| crystal | space group | case | theory | result |
|---|---|---|---|---|
| orthorhombic strontium orthogermanate | Fddd, orthorhombic | - | r2SCAN | distance from oxygen to the furthest atom in its first coordination sphere 1.771 Å |
| monoclinic C2N4O4S3 | C2/c, monoclinic | at 3 GPa | HSE06+D3 | distance from oxygen to the furthest atom in its first coordination sphere 1.228 Å; ΔV/V -15.54 % |
| orthorhombic barium dititanate | Pnma, orthorhombic | +1.5% biaxial strain in the (100) plane | r2SCAN | distance from oxygen to the furthest atom in its first coordination sphere 2.028 Å; strain component in the direction normal to (100) -1.836 % |
| orthorhombic CoVO4 | Cmmm, orthorhombic | - | r2SCAN | distance from oxygen to the furthest atom in its first coordination sphere 1.883 Å |